Relaxed structures from a DFT study of the reaction OH* + tBuOH → OtBu* + H2O (surface group's replacement) on hydroxylated wurtzite ZnO(0001), with 5.6 bridging OH per nm²

They can include metastable forms and reference structures, such as a clean host or a free molecule. Learned potentials proposed many of the starting structures, and made any amorphous part.

A slab (C4H22O55Zn48), relaxed in r2SCAN+rVV10 with the first 54 atoms held:
129
Lattice="11.174 0 0 -5.587 9.677 0 0 0 27.5" pbc="T T F"
H 0.863 1.576 6
H 6.45 1.576 6
H 0.863 4.802 6
H 6.45 4.801 6
H 0.863 8.027 6
H 6.45 8.027 6
O 0.86 1.577 6.964
O 6.447 1.577 6.964
O 3.672 3.197 6.997
O 9.259 3.197 6.997
O 0.86 4.803 6.964
O 6.447 4.803 6.964
O -1.915 6.423 6.997
O 3.672 6.423 6.997
O 0.86 8.028 6.964
O 6.447 8.029 6.964
O -1.915 9.648 6.997
O 3.672 9.649 6.997
Zn 4.475 1.585 7.592
Zn 10.062 1.585 7.592
Zn 1.898 3.19 7.625
Zn 7.486 3.19 7.625
Zn -1.112 4.81 7.592
Zn 4.475 4.81 7.592
Zn -3.689 6.416 7.625
Zn 1.899 6.416 7.625
Zn -1.112 8.036 7.592
Zn 4.475 8.036 7.592
Zn -3.689 9.642 7.625
Zn 1.898 9.642 7.625
O 4.606 1.587 9.586
O 10.193 1.587 9.586
O 1.751 3.179 9.559
O 7.339 3.179 9.559
O -0.981 4.812 9.586
O 4.606 4.812 9.586
O 1.752 6.405 9.559
O 7.339 6.405 9.559
O -0.981 8.038 9.586
O 4.606 8.038 9.586
O -3.836 9.63 9.559
O 1.751 9.63 9.559
Zn 3.638 3.2 10.166
Zn 9.225 3.2 10.166
Zn -1.949 6.425 10.166
Zn 3.638 6.425 10.166
Zn -1.949 9.651 10.166
Zn 3.638 9.651 10.166
Zn 0.864 1.565 10.272
Zn 6.451 1.565 10.272
Zn 0.864 4.791 10.272
Zn 6.451 4.79 10.272
Zn 0.864 8.016 10.272
Zn 6.451 8.016 10.272
O 3.581 3.169 12.127
O 9.191 3.222 12.133
O -2 6.38 12.143
O 3.583 6.41 12.123
O -2 9.621 12.137
O 3.595 9.643 12.107
O 0.897 1.559 12.219
O 6.472 1.617 12.223
O 6.456 4.795 12.226
O 6.48 8.037 12.223
O 0.87 8.055 12.235
O 0.881 4.803 12.255
Zn 4.558 1.56 12.686
Zn 10.151 1.591 12.657
Zn 4.546 4.787 12.679
Zn -1.053 8.001 12.699
Zn 4.564 8.03 12.659
Zn -1.024 4.8 12.803
Zn 7.385 0.01 12.891
Zn 1.778 3.164 12.944
Zn 1.781 6.439 12.915
Zn 7.349 6.411 12.929
Zn 7.398 3.212 12.97
Zn -3.803 9.64 12.984
O 4.549 1.502 14.617
O 10.114 1.561 14.555
O 4.467 4.756 14.605
O -1.062 7.916 14.641
O 4.513 8.008 14.573
O -0.984 4.807 14.769
O 7.408 0.074 14.888
O 7.296 6.406 14.919
O 1.779 6.534 14.943
O 1.792 3.13 14.955
O 7.43 3.243 14.965
O -3.777 9.623 14.99
Zn 3.705 3.112 15.312
Zn 3.707 6.408 15.301
Zn -1.862 9.569 15.344
Zn 3.724 9.639 15.291
Zn 9.348 3.138 15.442
Zn -1.996 6.365 15.357
Zn 0.735 8.177 15.371
Zn 6.301 1.638 15.536
Zn 0.87 4.804 15.455
Zn 0.619 1.525 15.619
Zn 6.219 4.785 15.552
Zn 6.231 8.015 15.557
O 5.287 3.121 16.674
O 5.216 6.335 16.686
O -0.247 9.503 16.672
O 5.212 9.484 16.675
O -0.557 2.647 16.908
O -1.416 6.493 17.323
H -0.136 3.398 17.355
O 0.648 5.127 17.389
H -0.525 5.927 17.416
H 10.714 0.114 17.581
H 5.195 3.069 17.629
H 7.582 4.951 17.648
H 5.084 6.372 17.637
H -0.38 9.232 17.585
H -3.868 7.424 17.652
H 1.401 5.552 17.806
H -2.193 4.195 18.432
C 8.258 5.011 18.507
C -2.208 6.361 18.521
C -3.203 7.508 18.515
H -2.685 8.469 18.466
H 7.661 4.869 19.411
H -3.825 7.493 19.414
H -0.547 5.649 19.71
C -1.273 6.464 19.721
H -0.732 7.413 19.699
H -1.84 6.412 20.652

A slab (C4H22O55Zn48), relaxed in r2SCAN+rVV10 with the first 54 atoms held:
129
Lattice="11.174 0 0 -5.587 9.677 0 0 0 27.5" pbc="T T F"
H 0.863 1.576 6
H 6.45 1.576 6
H 0.863 4.802 6
H 6.45 4.801 6
H 0.863 8.027 6
H 6.45 8.027 6
O 0.86 1.577 6.964
O 6.447 1.577 6.964
O 3.672 3.197 6.997
O 9.259 3.197 6.997
O 0.86 4.803 6.964
O 6.447 4.803 6.964
O -1.915 6.423 6.997
O 3.672 6.423 6.997
O 0.86 8.028 6.964
O 6.447 8.029 6.964
O -1.915 9.648 6.997
O 3.672 9.649 6.997
Zn 4.475 1.585 7.592
Zn 10.062 1.585 7.592
Zn 1.898 3.19 7.625
Zn 7.486 3.19 7.625
Zn -1.112 4.81 7.592
Zn 4.475 4.81 7.592
Zn -3.689 6.416 7.625
Zn 1.899 6.416 7.625
Zn -1.112 8.036 7.592
Zn 4.475 8.036 7.592
Zn -3.689 9.642 7.625
Zn 1.898 9.642 7.625
O 4.606 1.587 9.586
O 10.193 1.587 9.586
O 1.751 3.179 9.559
O 7.339 3.179 9.559
O -0.981 4.812 9.586
O 4.606 4.812 9.586
O 1.752 6.405 9.559
O 7.339 6.405 9.559
O -0.981 8.038 9.586
O 4.606 8.038 9.586
O -3.836 9.63 9.559
O 1.751 9.63 9.559
Zn 3.638 3.2 10.166
Zn 9.225 3.2 10.166
Zn -1.949 6.425 10.166
Zn 3.638 6.425 10.166
Zn -1.949 9.651 10.166
Zn 3.638 9.651 10.166
Zn 0.864 1.565 10.272
Zn 6.451 1.565 10.272
Zn 0.864 4.791 10.272
Zn 6.451 4.79 10.272
Zn 0.864 8.016 10.272
Zn 6.451 8.016 10.272
O 3.589 3.174 12.125
O 9.197 3.239 12.144
O -1.961 6.394 12.137
O 3.611 6.382 12.132
O -2.048 9.644 12.095
O 3.56 9.632 12.13
O 0.854 1.583 12.216
O 6.491 1.597 12.239
O 6.469 4.822 12.239
O 0.895 8.039 12.232
O 6.454 8.025 12.213
O 0.884 4.776 12.255
Zn -1.045 8.059 12.638
Zn 4.552 1.547 12.658
Zn 10.119 1.581 12.68
Zn 4.56 4.763 12.722
Zn 4.547 8.027 12.682
Zn -1.009 4.812 12.823
Zn 7.396 3.22 12.937
Zn 1.796 6.408 12.887
Zn 7.4 6.448 12.914
Zn -3.841 9.648 12.938
Zn 1.798 3.144 12.961
Zn 1.77 9.656 12.972
O -1.061 8.142 14.539
O 4.551 1.438 14.556
O 9.991 1.55 14.582
O 4.481 7.982 14.605
O 4.55 4.67 14.672
O -0.953 4.861 14.809
O 1.829 6.417 14.903
O -3.717 6.505 14.904
O -3.934 9.656 14.897
O 1.836 3.085 14.973
O 7.403 3.299 14.962
O 1.71 9.659 15.048
Zn 3.754 6.336 15.29
Zn 3.664 9.601 15.35
Zn 3.77 3.016 15.405
Zn 9.323 3.19 15.434
Zn 0.915 4.731 15.442
Zn 6.364 4.923 15.433
Zn -1.814 6.542 15.365
Zn 0.688 7.982 15.397
Zn -2.03 9.643 15.379
Zn 6.299 1.684 15.453
Zn 0.552 1.519 15.604
Zn 6.236 8.036 15.565
O 5.378 6.307 16.641
O 5.176 9.487 16.704
O 5.173 2.618 16.842
O -0.574 2.692 16.874
O -0.521 7.155 16.88
H -0.939 7.96 17.282
O -1.643 9.579 17.276
H 4.808 1.879 17.359
H -0.213 3.442 17.363
H 3.361 4.497 17.415
H 0.167 6.017 17.422
O 0.735 5.142 17.48
H 10.652 0.062 17.624
H 5.299 6.243 17.596
H 2.75 6.902 17.651
H -2.434 9.617 17.82
H 2.339 3.232 18.132
C 2.775 4.221 18.296
C 1.689 5.244 18.564
C 2.262 6.657 18.601
H 1.477 7.394 18.78
H 3.474 4.153 19.131
H 3.007 6.745 19.395
H 0.528 3.922 19.814
C 0.942 4.93 19.855
H 0.121 5.636 19.997
H 1.61 4.999 20.716

A slab (C4H22O55Zn48), relaxed in r2SCAN+rVV10 with the first 54 atoms held:
129
Lattice="11.174 0 0 -5.587 9.677 0 0 0 27.5" pbc="T T F"
H 0.863 1.576 6
H 6.45 1.576 6
H 0.863 4.802 6
H 6.45 4.801 6
H 0.863 8.027 6
H 6.45 8.027 6
O 0.86 1.577 6.964
O 6.447 1.577 6.964
O 3.672 3.197 6.997
O 9.259 3.197 6.997
O 0.86 4.803 6.964
O 6.447 4.803 6.964
O -1.915 6.423 6.997
O 3.672 6.423 6.997
O 0.86 8.028 6.964
O 6.447 8.029 6.964
O -1.915 9.648 6.997
O 3.672 9.649 6.997
Zn 4.475 1.585 7.592
Zn 10.062 1.585 7.592
Zn 1.898 3.19 7.625
Zn 7.486 3.19 7.625
Zn -1.112 4.81 7.592
Zn 4.475 4.81 7.592
Zn -3.689 6.416 7.625
Zn 1.899 6.416 7.625
Zn -1.112 8.036 7.592
Zn 4.475 8.036 7.592
Zn -3.689 9.642 7.625
Zn 1.898 9.642 7.625
O 4.606 1.587 9.586
O 10.193 1.587 9.586
O 1.751 3.179 9.559
O 7.339 3.179 9.559
O -0.981 4.812 9.586
O 4.606 4.812 9.586
O 1.752 6.405 9.559
O 7.339 6.405 9.559
O -0.981 8.038 9.586
O 4.606 8.038 9.586
O -3.836 9.63 9.559
O 1.751 9.63 9.559
Zn 3.638 3.2 10.166
Zn 9.225 3.2 10.166
Zn -1.949 6.425 10.166
Zn 3.638 6.425 10.166
Zn -1.949 9.651 10.166
Zn 3.638 9.651 10.166
Zn 0.864 1.565 10.272
Zn 6.451 1.565 10.272
Zn 0.864 4.791 10.272
Zn 6.451 4.79 10.272
Zn 0.864 8.016 10.272
Zn 6.451 8.016 10.272
O 3.59 3.174 12.125
O 9.198 3.239 12.144
O -1.96 6.394 12.137
O 3.611 6.382 12.132
O -2.047 9.645 12.095
O 3.56 9.632 12.13
O 0.855 1.583 12.216
O 6.491 1.597 12.239
O 6.469 4.822 12.239
O 0.895 8.04 12.231
O 6.454 8.026 12.214
O 0.885 4.776 12.255
Zn -1.045 8.059 12.637
Zn 4.552 1.547 12.659
Zn 10.12 1.581 12.68
Zn 4.56 4.763 12.724
Zn 4.548 8.028 12.681
Zn -1.008 4.812 12.823
Zn 7.397 3.221 12.937
Zn 1.797 6.408 12.886
Zn 7.401 6.448 12.914
Zn -3.841 9.648 12.939
Zn 1.799 3.144 12.961
Zn 1.77 9.656 12.972
O -1.061 8.142 14.538
O 4.552 1.439 14.557
O 9.993 1.55 14.583
O 4.482 7.983 14.604
O 4.549 4.67 14.673
O -0.951 4.86 14.808
O 1.83 6.418 14.901
O -3.717 6.505 14.904
O -3.933 9.657 14.898
O 1.838 3.085 14.973
O 7.404 3.299 14.962
O 1.711 9.659 15.048
Zn 3.754 6.338 15.289
Zn 3.665 9.601 15.349
Zn 3.771 3.017 15.407
Zn 9.325 3.19 15.434
Zn 0.917 4.731 15.442
Zn 6.365 4.923 15.434
Zn -1.813 6.54 15.363
Zn 0.689 7.982 15.395
Zn -2.03 9.643 15.38
Zn 6.3 1.685 15.453
Zn 0.553 1.52 15.605
Zn 6.237 8.036 15.565
O 5.378 6.309 16.64
O 5.178 9.487 16.704
O 5.174 2.621 16.843
O -0.572 2.694 16.873
O -0.52 7.152 16.877
H -0.934 7.96 17.278
O -1.627 9.576 17.274
H 4.812 1.88 17.36
H -0.209 3.443 17.365
H 3.381 4.543 17.399
H 0.172 6.017 17.417
O 0.743 5.144 17.477
H 10.651 0.055 17.625
H 5.3 6.246 17.595
H 2.735 6.936 17.653
H -2.41 9.61 17.831
H 2.39 3.258 18.124
C 2.805 4.257 18.283
C 1.701 5.258 18.558
C 2.249 6.68 18.601
H 1.453 7.404 18.78
H 3.509 4.205 19.115
H 2.991 6.777 19.397
H 0.565 3.909 19.802
C 0.963 4.924 19.85
H 0.131 5.615 19.999
H 1.632 4.997 20.709

A slab (C4H22O55Zn48), relaxed in r2SCAN+rVV10 with the first 54 atoms held:
129
Lattice="11.174 0 0 -5.587 9.677 0 0 0 27.5" pbc="T T F"
H 0.863 1.576 6
H 6.45 1.576 6
H 0.863 4.802 6
H 6.45 4.802 6
H 0.863 8.027 6
H 6.45 8.027 6
O 0.86 1.577 6.964
O 6.447 1.577 6.964
O 3.672 3.197 6.997
O 9.259 3.197 6.997
O 0.86 4.803 6.964
O 6.447 4.803 6.964
O -1.915 6.423 6.997
O 3.672 6.423 6.997
O 0.86 8.028 6.964
O 6.447 8.029 6.964
O -1.915 9.648 6.997
O 3.672 9.648 6.997
Zn 4.475 1.585 7.592
Zn 10.062 1.585 7.592
Zn 1.898 3.19 7.626
Zn 7.486 3.19 7.626
Zn -1.112 4.81 7.592
Zn 4.475 4.81 7.592
Zn -3.688 6.416 7.626
Zn 1.898 6.416 7.626
Zn -1.112 8.036 7.592
Zn 4.475 8.036 7.592
Zn -3.688 9.642 7.626
Zn 1.898 9.642 7.626
O 4.606 1.587 9.586
O 10.193 1.587 9.586
O 1.752 3.179 9.559
O 7.339 3.179 9.559
O -0.981 4.812 9.586
O 4.606 4.812 9.586
O 1.752 6.405 9.559
O 7.339 6.405 9.559
O -0.981 8.038 9.586
O 4.606 8.038 9.586
O -3.836 9.63 9.559
O 1.752 9.63 9.559
Zn 3.638 3.2 10.166
Zn 9.225 3.2 10.166
Zn -1.949 6.425 10.166
Zn 3.638 6.425 10.166
Zn -1.949 9.651 10.166
Zn 3.638 9.651 10.166
Zn 0.864 1.565 10.272
Zn 6.451 1.565 10.272
Zn 0.864 4.791 10.272
Zn 6.451 4.79 10.272
Zn 0.864 8.016 10.272
Zn 6.451 8.016 10.272
O 3.621 3.153 12.147
O 9.168 3.235 12.128
O 3.561 6.413 12.142
O -1.991 6.461 12.135
O 3.646 9.669 12.1
O 0.895 1.569 12.214
O 6.446 1.607 12.217
O 6.454 4.776 12.222
O 0.871 8.012 12.24
O 6.449 8.006 12.207
O -1.976 9.627 12.153
O 0.896 4.791 12.252
Zn 10.153 1.626 12.67
Zn -1.035 4.843 12.691
Zn 4.548 4.801 12.694
Zn 4.546 8.027 12.687
Zn 4.567 1.544 12.797
Zn -1.024 8.035 12.815
Zn 1.811 9.666 12.803
Zn 1.813 3.16 12.919
Zn 7.358 6.394 12.901
Zn -3.81 9.611 12.894
Zn 7.373 3.183 12.979
Zn 1.769 6.417 12.983
O 10.166 1.734 14.588
O 4.472 4.807 14.627
O -1.027 4.949 14.621
O 4.488 8.054 14.61
O 7.524 0.067 14.72
O 4.561 1.469 14.76
O -0.981 8.044 14.784
O 1.845 3.107 14.938
O 7.298 6.37 14.864
O -3.873 9.565 14.869
O 7.413 3.196 14.978
O 1.734 6.428 15.071
Zn 9.359 0.074 15.263
Zn -1.847 3.313 15.348
Zn 3.699 6.441 15.346
Zn 3.765 3.148 15.352
Zn 0.748 4.704 15.421
Zn -1.979 6.455 15.381
Zn -1.999 9.599 15.418
Zn 0.714 1.526 15.484
Zn 6.246 4.786 15.546
Zn 6.246 7.975 15.506
Zn 0.875 8.241 15.465
Zn 6.384 1.534 15.647
O 10.829 0.133 16.676
O 5.317 3.252 16.718
O -0.299 3.471 16.723
O 5.287 6.489 16.704
O 0.68 9.612 16.916
O -1.97 6.642 17.346
O -2.089 9.075 17.402
H -0.158 9.506 17.382
H -2.046 7.961 17.458
H 10.585 0.373 17.574
H -0.491 3.816 17.6
H 5.144 6.611 17.647
H 1.693 1.399 17.682
H 5.216 3.357 17.668
H -2.785 6.272 17.697
H 3.385 1.943 17.819
C 2.579 1.402 18.323
H -4.496 8.732 18.391
C -2.563 9.659 18.63
H 2.322 1.941 19.238
C -3.727 8.826 19.16
H 4.99 0.626 19.29
H -3.383 7.83 19.446
C -1.413 9.665 19.636
H -1.025 8.653 19.765
H -4.166 9.297 20.042
H 3.835 0.356 20.607

A slab (C4H20O54Zn48), relaxed in r2SCAN+rVV10 with the first 54 atoms held:
126
Lattice="11.174 0 0 -5.587 9.677 0 0 0 27.5" pbc="T T F"
H 0.863 1.576 6
H 6.45 1.576 6
H 0.863 4.802 6
H 6.45 4.801 6
H 0.863 8.027 6
H 6.45 8.027 6
O 0.86 1.577 6.964
O 6.447 1.577 6.964
O 3.672 3.197 6.997
O 9.259 3.197 6.997
O 0.86 4.803 6.964
O 6.447 4.803 6.964
O -1.915 6.423 6.997
O 3.672 6.423 6.997
O 0.86 8.028 6.964
O 6.447 8.029 6.964
O -1.915 9.648 6.997
O 3.672 9.649 6.997
Zn 4.475 1.585 7.592
Zn 10.062 1.585 7.592
Zn 1.898 3.19 7.625
Zn 7.486 3.19 7.625
Zn -1.112 4.81 7.592
Zn 4.475 4.81 7.592
Zn -3.689 6.416 7.625
Zn 1.899 6.416 7.625
Zn -1.112 8.036 7.592
Zn 4.475 8.036 7.592
Zn -3.689 9.642 7.625
Zn 1.898 9.642 7.625
O 4.606 1.587 9.586
O 10.193 1.587 9.586
O 1.751 3.179 9.559
O 7.339 3.179 9.559
O -0.981 4.812 9.586
O 4.606 4.812 9.586
O 1.752 6.405 9.559
O 7.339 6.405 9.559
O -0.981 8.038 9.586
O 4.606 8.038 9.586
O -3.836 9.63 9.559
O 1.751 9.63 9.559
Zn 3.638 3.2 10.166
Zn 9.225 3.2 10.166
Zn -1.949 6.425 10.166
Zn 3.638 6.425 10.166
Zn -1.949 9.651 10.166
Zn 3.638 9.651 10.166
Zn 0.864 1.565 10.272
Zn 6.451 1.565 10.272
Zn 0.864 4.791 10.272
Zn 6.451 4.79 10.272
Zn 0.864 8.016 10.272
Zn 6.451 8.016 10.272
O 3.604 3.147 12.135
O 9.18 3.238 12.148
O -2.005 6.437 12.128
O 3.58 6.425 12.148
O -1.981 9.623 12.122
O 3.649 9.661 12.121
O 0.886 1.57 12.214
O 6.453 1.593 12.23
O 6.441 4.759 12.208
O 0.908 8.025 12.237
O 6.457 8.029 12.198
O 0.869 4.801 12.268
Zn 10.155 1.621 12.694
Zn 4.539 4.789 12.683
Zn -1.017 8.031 12.715
Zn 4.575 8.03 12.741
Zn 4.552 1.533 12.772
Zn -1.053 4.852 12.76
Zn 1.799 3.161 12.911
Zn 7.322 6.397 12.868
Zn -3.794 9.62 12.919
Zn 1.83 9.675 12.853
Zn 7.371 3.19 12.972
Zn 1.785 6.411 12.967
O 10.16 1.715 14.626
O 4.436 4.754 14.603
O -0.932 7.986 14.649
O 4.513 1.423 14.714
O -1.09 4.992 14.724
O 4.584 8.035 14.67
O 7.536 0.055 14.816
O 7.226 6.325 14.803
O 1.809 3.133 14.925
O -3.794 9.621 14.864
O 7.393 3.189 14.977
O 1.755 6.414 15.072
Zn 9.421 0.029 15.285
Zn 3.727 3.096 15.321
Zn 3.733 6.422 15.334
Zn -2.096 6.562 15.314
Zn -1.868 3.296 15.368
Zn 0.729 4.714 15.425
Zn 0.863 8.192 15.359
Zn 0.747 1.515 15.486
Zn 6.198 4.776 15.54
Zn -1.917 9.47 15.497
Zn 6.313 1.563 15.568
Zn 6.391 7.995 15.69
O 10.942 0.076 16.704
O 5.271 3.173 16.701
O -0.296 3.445 16.738
O 5.24 6.359 16.706
O 0.103 9.594 16.717
O -2.761 7.888 16.774
H 10.778 0.237 17.637
H 5.14 3.194 17.653
H -0.395 3.594 17.682
H 5.108 6.263 17.652
H 0.254 9.573 17.665
H -1.234 6.001 17.909
H -0.373 7.548 17.858
C -2.511 7.725 18.164
H 7.47 5.923 18.282
H 3.858 0.059 18.38
C -1.176 7.001 18.355
H -3.469 9.588 18.647
H 6.601 7.405 18.716
C -3.618 6.883 18.798
C -2.504 9.106 18.822
H -0.922 6.884 19.413
H -3.41 6.696 19.855
H -2.335 9.042 19.9

A slab (C4H20O54Zn48), relaxed in r2SCAN+rVV10 with the first 54 atoms held:
126
Lattice="11.174 0 0 -5.587 9.677 0 0 0 27.5" pbc="T T F"
H 0.863 1.576 6
H 6.45 1.576 6
H 0.863 4.802 6
H 6.45 4.801 6
H 0.863 8.027 6
H 6.45 8.027 6
O 0.86 1.577 6.964
O 6.447 1.577 6.964
O 3.672 3.197 6.997
O 9.259 3.197 6.997
O 0.86 4.803 6.964
O 6.447 4.803 6.964
O -1.915 6.423 6.997
O 3.672 6.423 6.997
O 0.86 8.028 6.964
O 6.447 8.029 6.964
O -1.915 9.648 6.997
O 3.672 9.649 6.997
Zn 4.475 1.585 7.592
Zn 10.062 1.585 7.592
Zn 1.898 3.19 7.625
Zn 7.486 3.19 7.625
Zn -1.112 4.81 7.592
Zn 4.475 4.81 7.592
Zn -3.689 6.416 7.625
Zn 1.899 6.416 7.625
Zn -1.112 8.036 7.592
Zn 4.475 8.036 7.592
Zn -3.689 9.642 7.625
Zn 1.898 9.642 7.625
O 4.606 1.587 9.586
O 10.193 1.587 9.586
O 1.751 3.179 9.559
O 7.339 3.179 9.559
O -0.981 4.812 9.586
O 4.606 4.812 9.586
O 1.752 6.405 9.559
O 7.339 6.405 9.559
O -0.981 8.038 9.586
O 4.606 8.038 9.586
O -3.836 9.63 9.559
O 1.751 9.63 9.559
Zn 3.638 3.2 10.166
Zn 9.225 3.2 10.166
Zn -1.949 6.425 10.166
Zn 3.638 6.425 10.166
Zn -1.949 9.651 10.166
Zn 3.638 9.651 10.166
Zn 0.864 1.565 10.272
Zn 6.451 1.565 10.272
Zn 0.864 4.791 10.272
Zn 6.451 4.79 10.272
Zn 0.864 8.016 10.272
Zn 6.451 8.016 10.272
O 3.599 3.156 12.129
O 9.186 3.236 12.147
O -2.011 6.431 12.125
O 3.58 6.432 12.147
O -1.983 9.625 12.12
O 3.641 9.657 12.124
O 0.889 1.559 12.217
O 6.462 1.589 12.227
O 6.438 4.756 12.207
O 0.902 8.025 12.242
O 6.462 8.037 12.202
O 0.867 4.801 12.268
Zn 4.555 1.541 12.748
Zn 10.157 1.615 12.691
Zn 4.537 4.794 12.681
Zn -1.028 8.029 12.709
Zn 4.58 8.033 12.744
Zn -1.055 4.852 12.764
Zn 1.795 3.157 12.906
Zn 7.317 6.396 12.867
Zn -3.783 9.619 12.947
Zn 1.827 9.671 12.868
Zn 7.375 3.188 12.965
Zn 1.785 6.411 12.964
O 10.159 1.699 14.621
O 4.427 4.768 14.602
O -0.968 7.976 14.639
O 4.522 1.456 14.68
O -1.094 4.988 14.729
O 4.593 8.04 14.673
O 7.516 0.044 14.846
O 7.205 6.317 14.798
O 1.806 3.129 14.916
O -3.756 9.623 14.902
O 7.4 3.185 14.967
O 1.749 6.416 15.07
Zn 9.411 0.024 15.294
Zn 3.723 3.105 15.304
Zn 3.732 6.434 15.339
Zn -2.114 6.552 15.326
Zn 0.825 8.179 15.345
Zn -1.864 3.285 15.361
Zn 0.73 4.709 15.413
Zn 0.743 1.515 15.502
Zn 6.192 4.767 15.526
Zn -1.879 9.494 15.518
Zn 6.304 1.574 15.556
Zn 6.405 7.994 15.699
O 10.936 0.073 16.697
O 5.278 3.178 16.688
O -0.276 3.409 16.721
O 5.216 6.364 16.736
O -0.033 9.592 16.666
O -2.787 7.778 16.831
H 10.807 0.199 17.64
H 5.168 3.215 17.642
H -0.019 9.505 17.621
H -0.375 3.532 17.669
H -2.131 5.331 17.72
H 5.027 6.249 17.671
H 7.281 5.565 17.78
H -0.583 7.303 18.218
C -2.75 7.357 18.186
C -2.947 5.838 18.252
H 6.341 7.812 18.537
C -1.402 7.7 18.825
H -1.294 8.784 18.905
H -3.729 9.151 18.87
C -3.86 8.069 18.959
H -2.952 5.472 19.283
H -1.327 7.282 19.832
H -3.848 7.801 20.018

A slab (C4H20O54Zn48), relaxed in r2SCAN+rVV10 with the first 54 atoms held:
126
Lattice="11.174 0 0 -5.587 9.677 0 0 0 27.5" pbc="T T F"
H 0.863 1.576 6
H 6.45 1.576 6
H 0.863 4.802 6
H 6.45 4.801 6
H 0.863 8.027 6
H 6.45 8.027 6
O 0.86 1.577 6.964
O 6.447 1.577 6.964
O 3.672 3.197 6.997
O 9.259 3.197 6.997
O 0.86 4.803 6.964
O 6.447 4.803 6.964
O -1.915 6.423 6.997
O 3.672 6.423 6.997
O 0.86 8.028 6.964
O 6.447 8.029 6.964
O -1.915 9.648 6.997
O 3.672 9.649 6.997
Zn 4.475 1.585 7.592
Zn 10.062 1.585 7.592
Zn 1.898 3.19 7.625
Zn 7.486 3.19 7.625
Zn -1.112 4.81 7.592
Zn 4.475 4.81 7.592
Zn -3.689 6.416 7.625
Zn 1.899 6.416 7.625
Zn -1.112 8.036 7.592
Zn 4.475 8.036 7.592
Zn -3.689 9.642 7.625
Zn 1.898 9.642 7.625
O 4.606 1.587 9.586
O 10.193 1.587 9.586
O 1.751 3.179 9.559
O 7.339 3.179 9.559
O -0.981 4.812 9.586
O 4.606 4.812 9.586
O 1.752 6.405 9.559
O 7.339 6.405 9.559
O -0.981 8.038 9.586
O 4.606 8.038 9.586
O -3.836 9.63 9.559
O 1.751 9.63 9.559
Zn 3.638 3.2 10.166
Zn 9.225 3.2 10.166
Zn -1.949 6.425 10.166
Zn 3.638 6.425 10.166
Zn -1.949 9.651 10.166
Zn 3.638 9.651 10.166
Zn 0.864 1.565 10.272
Zn 6.451 1.565 10.272
Zn 0.864 4.791 10.272
Zn 6.451 4.79 10.272
Zn 0.864 8.016 10.272
Zn 6.451 8.016 10.272
O 3.583 3.202 12.119
O 9.171 3.199 12.131
O -2.006 6.423 12.133
O 3.573 6.421 12.126
O -2.004 9.643 12.13
O 3.581 9.639 12.123
O 0.888 1.573 12.228
O 6.48 1.572 12.228
O 0.881 4.801 12.232
O 6.478 4.802 12.23
O 0.88 8.018 12.236
O 6.476 8.023 12.231
Zn 4.558 1.587 12.655
Zn 10.142 1.577 12.664
Zn -1.033 4.813 12.69
Zn 4.559 4.813 12.672
Zn -1.035 8.032 12.696
Zn 4.558 8.028 12.675
Zn 1.784 3.188 12.948
Zn 7.366 3.188 12.955
Zn 1.778 6.407 12.964
Zn 7.368 6.413 12.97
Zn -3.809 9.637 12.957
Zn 1.782 9.631 12.951
O 4.538 1.617 14.575
O 10.113 1.561 14.586
O -1.055 4.818 14.623
O 4.538 4.828 14.594
O -1.06 8.048 14.631
O 4.534 8.022 14.598
O 1.807 3.193 14.946
O 7.385 3.183 14.968
O 1.782 6.398 14.989
O 7.384 6.415 14.979
O -3.789 9.645 14.967
O 1.795 9.613 14.957
Zn 3.718 0.012 15.29
Zn 3.717 3.217 15.302
Zn 9.306 3.181 15.285
Zn 3.708 6.423 15.319
Zn 3.711 9.631 15.307
Zn -1.875 6.427 15.352
Zn 6.268 1.584 15.544
Zn 0.678 8.017 15.548
Zn 0.676 1.57 15.553
Zn 0.679 4.783 15.567
Zn 6.257 4.808 15.578
Zn 6.257 8.028 15.581
O 5.284 0.096 16.681
O -0.277 3.136 16.651
O 5.257 3.246 16.699
O 5.263 6.43 16.711
O 5.265 9.622 16.696
O -0.372 6.439 16.787
H 5.138 0.283 17.612
H -0.413 3.104 17.6
H 5.118 3.307 17.647
H 5.133 9.606 17.648
H 5.13 6.449 17.663
H -1.818 8.377 17.831
H -2.746 6.877 17.987
C -0.607 6.614 18.178
H 0.77 8.283 18.325
H -1.624 4.719 18.403
C -1.885 7.435 18.375
H 1.498 6.695 18.617
H 0.113 4.667 18.789
C 0.61 7.309 18.792
C -0.799 5.263 18.869
H -2.072 7.648 19.431
H -1.029 5.398 19.929
H 0.497 7.451 19.87
